RbMgAuSe2 (P2/c) | r2SCAN | static permittivity 10.5
K2AlH5 (P4/mmm) | LDA | energy of formation -0.43 eV per atom
ZrNi2Si2 (I4/mmm), -0.75% biaxial strain in the (110) plane | r2SCAN | lowest optical phonon at the zone centre (negative if imaginary) 166.5 cm⁻¹
Hf4Ni (I4/m), at 6 GPa | r2SCAN (remark: without LO-TO splitting) | top optical phonon 162 cm⁻¹
Cd3Hg2S4Te (R3m) | PET-OMat-S+D3(BJ) (machine-learned potential) | bulk modulus 52 GPa
PtIr2Cu3 (P-6m2), +1.5% biaxial strain in the (0001) plane | r2SCAN+SOC | volume 13.6 Å³ per atom
BeZn2O3 (Cmc2_1) | PBEsol | energy of formation -1.90 eV per atom
NbCuZn (P-6m2), on the lattice of NbIrZn | HSE06 | computed band gap 0.00 eV
ScRuGe (P-62m) | PBEsol | resistivity at 300 K 68.5 μΩ cm
NbW2C2N (Amm2) | PBEsol | energy of formation -0.52 eV per atom
Th2NAsO (P3m1), +1.5% biaxial strain in the (0001) plane | r2SCAN | static permittivity 26.1
Zr2RuGe (P2_1/m) | r2SCAN | volume 18.9 Å³ per atom
Ga3AlP2Sb2 (Cmm2), +1.5% uniaxial strain along [001] | r2SCAN+rVV10 | volume 24.3 Å³ per atom
MgZnCd2S3Se (Cm) | r2SCAN | hole mass (harmonic mean over directions) 0.405 m_e | highest zone-centre vibration of the computed cell 344.5 cm⁻¹ | energy of mixing from MgCd3S3Se and MgZn3S3Se in the Cm structure -0.083 meV/atom
WAlO4 (C2/m), +3% shear strain between [100] and [010] | r2SCAN | energy relative to the unstrained cell 4.325 meV/atom | shear stress 4.651 GPa
CaLaCu (Cmcm) | optB86b-vdW | density of states within about 0.2 eV of the Fermi level 1.143 states/eV per atom